{"formula": "product complex of the gas-phase ligand exchange Sc(MeCp)3 + Al(CH3)3 → Sc(MeCp)2(CH3) + Al(MeCp)(CH3)2", "case": "singlet spin state", "xc": "ωB97X-D3(BJ)", "Al-C distance (bond that the reaction forms) [Å]": 2.04, "Al-C Mayer bond order (bond that the reaction forms)": 1.25}